First-principles data

1. an O vacancy near the interface of amorphous La2O3 on amorphous HfO2, 1.5 Å into the amorphous La2O3 from interface 2, at a site bonded to 1 Hf + 2 La: HSE06 hybrid DFT (remark: one site in one model; shallow levels aren't counted; a lower structure may be missing) most stable defect charge state with the Fermi energy at the amorphous La<sub>2</sub>O<sub>3</sub> valence-band edge 2 e, defect charge state with the Fermi level at the conduction band edge of amorphous La<sub>2</sub>O<sub>3</sub> 0.00 e